CaNiRhSi2 [I-4m2] by r2SCAN → average net Bader charge per Ca atom 1.39 e, average net Bader charge per Ni atom -0.37 e, average net Bader charge per Rh atom -1.23 e, average net Bader charge per Si atom 0.10 e
C7H14Ag2N4S2 [P-1] by r2SCAN + SOC → band gap E_g including spin-orbit coupling (r2SCAN) 3.26 eV